First-principles data

formula; space group; theory; E_f [eV per atom]
cubic CaCd₂Sr; Fm3̄m; LDA; -0.36